Calculated properties

Zn4Te3O (space group P-43m) was studied in PBE (remark: doubtful: it includes the strain energy of another functional's geometry), where its ΔH_mix relative to ZnTe (F-43m) and ZnO (F-43m) equals 193.1 meV/atom.
V2CN (space group P-6m2) was studied in PBEsol, where its unscreened plasma frequency along c equals 7.230 eV, its (ρλ)_avg over directions equals 7.940 10⁻¹⁶ Ω m², its in-plane ρ_0 × λ (⊥ c) equals 14.59 10⁻¹⁶ Ω m², its c-axis resistivity–mean free path product equals 4.153 10⁻¹⁶ Ω m², its VRH Poisson's ratio equals 0.327 and its isotropic aggregate V_P equals 8.859 km/s.